| formula | symmetry | expt. | method | result |
|---|---|---|---|---|
| Ca2MgO3 | Immm | - | r2SCAN with spin–orbit coupling | band gap Eg including spin-orbit coupling (r2SCAN) 4.75 eV |
| Sc₈PtIn₃ | P6₃mc | - | DFT-r2SCAN | electronic density of states at the Fermi level N(EF) 0.43 per eV per atom |
| CaCoGe₂ | Cmcm | - | DFT-r2SCAN | average volume of calcium atoms by Bader partitioning 13.5 Å³; average volume of cobalt atoms by Bader partitioning 15.2 Å³; average volume of germanium atoms by Bader partitioning 21.9 Å³ |
| Sr₂AgZn₃ | Cm | - | DFT-r2SCAN | stiffness coefficient c46 6.4 GPa |
| ZnMnTiS₄ | Imma | - | DFT-r2SCAN | 3d orbital population per Zn atom (occupied states) 10; band center ε_3d − EF of occupied Zn states -7.40 eV; 3d orbital population per Mn atom (occupied states) 5.3; band center ε_3d − EF of occupied Mn states -3.21 eV; 3d orbital population per Ti atom (occupied states) 2.6; band center ε_3d − EF of occupied Ti states -3.47 eV |
| Ti₅ZnIn₄ | P4/mmm | - | DFT-r2SCAN | Vzz at the Zn nucleus -4.94 ×10²¹ V/m²; quadrupole asymmetry parameter for zinc 0.00; Zn NQCC (absolute value) 14.6 MHz; highest-frequency Zn NQR line 4.37 MHz |
| Y₂AgGe | P2₁/m | - | DFT-r2SCAN | average volume of yttrium atoms by Bader partitioning 17.6 Å³; average volume of silver atoms by Bader partitioning 29.2 Å³; average volume of germanium atoms by Bader partitioning 31.6 Å³ |
| Sn₂S₃ | P2₁/m | Sn2S3 (ottemannite, Pnma): density 4.806 g/cm³ (calculated from X-ray cell) | r2SCAN+rVV10 | shear modulus of elasticity 16.7 GPa; Young's modulus 42.9 GPa; Poisson's ratio σ 0.28; density 4.58 g/cm³; bulk modulus B 22.9 GPa; universal anisotropy index A^U 5.8 |
| TaBrCl4 | P-1 | - | r2SCAN+rVV10 | Vzz at the Ta nucleus -26.0 ×10²¹ V/m²; quadrupole asymmetry parameter for tantalum 0.54; Ta NQCC (absolute value) 1991 MHz; highest-frequency Ta NQR line 414 MHz; Vzz at the Br nucleus -29.1 ×10²¹ V/m²; quadrupole asymmetry parameter for bromine 0.24 |
| Sr3CoTaO7 | Aea2 | - | r2SCAN+U | spacing between the uppermost valence band and the next one of like spin 0.69 eV |
| Cs₃NbF₆ | P1̄ | - | DFT-r2SCAN | average volume of cesium atoms by Bader partitioning 36.1 Å³; average volume of niobium atoms by Bader partitioning 13.0 Å³; average volume of fluorine atoms by Bader partitioning 17.1 Å³ |
| Sc2Ru4Al3 | P-3m1 | - | DFT-r2SCAN | resistivity × MFP, worst axis 23.5 ×10⁻¹⁶ Ω m² |
| CaTiIr | P4/nmm | - | DFT-r2SCAN | unscreened Drude plasma energy 3.01 eV; smallest eigenvalue of the unscreened plasma frequency tensor 1.96 eV; lowest plasmon frequency 11.79 eV; plasmonic quality factor −ε1/ε2 at 633 nm 0.07; solar-weighted absorptance of an optically thick sample 52 %; T_lum (film thickness 10 nm) 43 % |
| Sr2PdGa3Sn4 | P-4m2 | - | DFT-r2SCAN | 4d orbital population per Pd atom (occupied states) 9.5; band center ε_4d − EF of occupied Pd states -2.93 eV; 4s orbital population per Ga atom (occupied states) 1.2; band center ε_4s − EF of occupied Ga states -6.64 eV; 4p orbital population per Ga atom (occupied states) 2.3; band center ε_4p − EF of occupied Ga states -3.71 eV |
| Sr4PdGa | C2/c | - | DFT-r2SCAN | Vzz at the Pd nucleus 4.73 ×10²¹ V/m²; quadrupole asymmetry parameter for palladium 0.93; Pd NQCC (absolute value) 75.5 MHz; highest-frequency Pd NQR line 20.2 MHz; Vzz at the Ga nucleus 5.91 ×10²¹ V/m²; quadrupole asymmetry parameter for gallium 0.14 |
| Fr₂TlMo₃F₁₂ | R3̄m | - | r2SCAN+U | spontaneous magnetization 0.10 T |
| Cs₂RbIrO₄ | I4̄m2 | - | DFT-r2SCAN | electron band mass 2.20 mₑ |
| KCeAgS₃ | Cmcm | - | r2SCAN+rVV10 | stiffness coefficient c11 92.6 GPa; stiffness coefficient c12 21.2 GPa; stiffness coefficient c13 15.4 GPa; stiffness coefficient c22 39.0 GPa; stiffness coefficient c23 15.6 GPa; stiffness coefficient c33 108 GPa |
| ZnVO(SeO3)2 | P21/c | - | r2SCAN+U | pressure coefficient of the band gap dE_g/dP -134 meV/GPa; calculated volume deformation potential of the band gap aV 4.58 eV; calculated volume deformation potential of the minimum direct band gap 4.57 eV; normalized volume derivative of the magnetic moment, (V/M)(dM/dV) 0.27; bulk modulus B 34.2 GPa |
| C12H6N2O2S2 | P21/c | - | r2SCAN+rVV10 | dNN(H–N) 1.03 angstrom; dNN(C–H) 1.08 angstrom; dNN(C–O) 1.23 angstrom; dNN(C–C) 1.37 angstrom; dNN(C–N) 1.37 angstrom; dNN(C–S) 1.71 angstrom |
| V₅W₄Cr | P4/mmm | - | DFT-r2SCAN | dNN(V–Cr) 2.59 angstrom; dNN(V–W) 2.65 angstrom |
| Rb₂SnAs₂ | Ibam | - | DFT-HSE06 | calculated smallest valence-to-conduction band separation at the same k-point 1.87 eV; calculated band gap including spin-orbit coupling 1.58 eV; calculated lowest direct bandgap including spin-orbit interaction 1.79 eV |
| GaCrIrO6 | P42nm | - | r2SCAN+U | largest magnetic moment from the spin density integrated over an atomic sphere 2.10 μ_B; energy of the most stable non-altermagnetic spin configuration with respect to the most stable altermagnetic one -89 meV per magnetic atom |
| RbLiAc₂S₄ | Cmcm | - | r2SCAN+rVV10 shifted to the HSE06 gap | na(589 nm) 2.22; index of refraction along b at a wavelength of 589 nm 2.18; c-axis refractive index at 589 nm 2.20 |
| Sr₂Cu₂NpSe₅ | C2/m | - | r2SCAN+rVV10 | electron band mass 3.50 mₑ |
| La₃Ag₃Zn | C2/m | - | DFT-r2SCAN | cell volume per atom 26.7 Å3/atom |
| Hf4CN2 | C2/m | - | DFT-r2SCAN | N(EF) including spin-orbit coupling 0.25 per eV per atom; cohesive energy with SOC 7.27 eV atom⁻¹ |
| RbCdSbBr₆ | P312 | - | r2SCAN+rVV10 | avg. Bader charge (Rb) 0.86 e; avg. Bader charge (Cd) 1.10 e; avg. Bader charge (Sb) 1.45 e; avg. Bader charge (Br) -0.57 e |
| Ba₂InOsO₆ | Fm3̄m | - | DFT-r2SCAN | 5p orbital population per Ba atom (occupied states) 5.9; barium 5p band centre (filled states only, valence band top at zero) -11.87 eV; 5s orbital population per In atom (occupied states) 0.5; indium 5s band centre (filled states only, valence band top at zero) -7.42 eV; 5p orbital population per In atom (occupied states) 0.7; indium 5p band centre (filled states only, valence band top at zero) -5.26 eV |
| MnFe₆Co | R3̄m | - | DFT-r2SCAN | 400–700 nm absorption cross section per volume of a sphere in water in the small-particle limit 15 μm²/μm³; 700–1350 nm absorption cross section per volume of a sphere in water in the small-particle limit 5.7 μm²/μm³ |
| Hf(SeO₄)₂ | P3̄m1 | - | r2SCAN+rVV10 | me* (∥ ab) 0.45 mₑ; conduction-band effective mass along c 1.3 mₑ |
| Na₃Y(CO₃)₃ | Ama2 | - | DFT-HSE06 | calculated bandgap 6.92 eV |